Simulation summary

bilayer of α-In2Se3 (fourfold side up) on α-In2Se3 (fourfold side down) midway between AbBcA BaCcB and AbBcA CbAaC stacking, P = 1 GPa along the layer normal, ABC notation starting at the bottom, uppercase for anion sites by optB86b-vdW (remark: not checked against measurements; a layer's own planes slip at some shifts, so it may keep its form only by symmetry; sensitive to the choice of valence shells) => energy (enthalpy) relative to AbBcA BaCcB stacking 36.29 meV per unit cell, d_int (distance between the layers' facing atomic planes) 2.888 angstrom